crystal & symmetry & case & functional & remark & result \\
\hline
Al$_8$PtPd$_{19}$ & C2 & - & HISS & - & average DOS within approximately ±0.4 eV of the Fermi level 0.241 states/eV per atom \\
Ga$_2$In$_5$P$_5$As$_2$ & Imm2 & tellurium substitutional on arsenic (next to 4 In), 1 in 4 & GGA-PBEsol & - & substitution energy 0.77 eV \\
ZnSnTe$_2$ & P6$_3$mc & freestanding sheet, 3 layers & HISS & doubtful & vacuum work function 6.39 eV \\
Co(10$\bar{1}$1) surface & P6/mmm & 9.8 Å film & HSE & - & largest atomic spin magnetic moment 2.131 μB \\
Ti4InGeN2 & P-6m2 & (11-20) surface, 6.0 Å film & r2SCAN+SOC & - & average DOS within approximately ±0.2 eV of the Fermi level 0.526 states/eV per atom \\
PbZn$_3$S$_4$ & Pm$\bar{3}$m & - & GGA-PBEsol & - & average DOS within approximately ±0.4 eV of the Fermi level 0.157 states/eV per atom; shear modulus (VRH average) 41.75 GPa; Young's modulus E in the Hill approximation 106.5 GPa; Poisson's ratio from the Hill-averaged bulk and shear moduli 0.275; longitudinal wave velocity of the polycrystalline aggregate 4.788 km s⁻¹; isotropic aggregate V$_S$ 2.668 km s⁻¹ \\
Ga$_2$Zn$_2$Au$_2$Ca & R$\bar{3}$m & - & GGA-PBEsol & - & average DOS within approximately ±0.4 eV of the Fermi level 0.361 states/eV per atom \\
Mo$_5$W$_2$Ta & I4/mmm & - & DFT-LDA & - & average DOS within approximately ±0.4 eV of the Fermi level 0.498 states/eV per atom \\